Computed values

When tetragonal Ag2TlNbO4 in I-42m, no. 121 is calculated with PBEsol, the lowest q = 0 optical phonon frequency ν_opt (minus sign if imaginary) is -35.87 cm^-1, the ⟨ε_∞⟩ is 5.746, the n_avg (long-wavelength limit, mean over directions) is 2.397 and the extraordinary minus ordinary refractive index is -0.064.